Crystal, Space group, System, Theory, Result
In₆NiCuPd₄, I4/mmm, -, r²SCAN+rVV10, D(E) averaged from about 0.4 eV below to about 0.4 eV above EF 0.277 states/eV per atom
GaFeMnW, P4₂22, pressure: 10 GPa, LAK, D(E) averaged from about 0.4 eV below to about 0.4 eV above EF 0.298 states/eV per atom
Ru5Pt2Si2Ge2, P3m1, at 5 GPa, DFT (PBEsol), D(E) averaged from about 0.4 eV below to about 0.4 eV above EF 0.760 states/eV per atom
Zn₂IrSc₃, P4/mmm, -, r2SCAN meta-GGA, D(E) averaged from about 0.4 eV below to about 0.4 eV above EF 0.583 states/eV per atom
CoPd2, Cmcm, spins parallel, DFT (PBEsol), D(E) averaged from about 0.4 eV below to about 0.4 eV above EF 1.159 states/eV per atom; degree of spin polarisation around EF -63.89 %; maximum local spin moment 2.050 Bohr magnetons
Pt₇Zr₄Ge₆, Im3̄m, -, r2SCAN meta-GGA, D(E) averaged from about 0.4 eV below to about 0.4 eV above EF 0.700 states/eV per atom
V₂TiWO₈, Cm, -, r2SCAN meta-GGA, D(E) averaged from about 0.4 eV below to about 0.4 eV above EF 0.240 states/eV per atom; degree of spin polarisation around EF 71.21 %; maximum local spin moment 1.893 Bohr magnetons
Ca4Cu8SnGeAs6, I-42m, -, HSE03, D(E) averaged from about 0.4 eV below to about 0.4 eV above EF 0.228 states/eV per atom
Sn₂Au₅Cu₅, P2, -, DFT (PBEsol), D(E) averaged from about 0.4 eV below to about 0.4 eV above EF 0.291 states/eV per atom
Ti₂SiMoC₄, P3m1, -3% (0001) biaxial strain, HSE06 hybrid DFT, D(E) averaged from about 0.4 eV below to about 0.4 eV above EF 0.242 states/eV per atom
Nb₃TiSe₈, P3̄m1, -, rev-vdW-DF2, D(E) averaged from about 0.4 eV below to about 0.4 eV above EF 0.544 states/eV per atom
Ni₆PtPd₃, Pm, ordered Pm structure with 18% unlike-atom pairs, r2SCAN meta-GGA, D(E) averaged from about 0.4 eV below to about 0.4 eV above EF 0.873 states/eV per atom; degree of spin polarisation around EF -64.46 %; maximum local spin moment 1.022 Bohr magnetons; total energy with respect to the Pm configuration with 54% unlike-atom pairs -15.17 meV atom⁻¹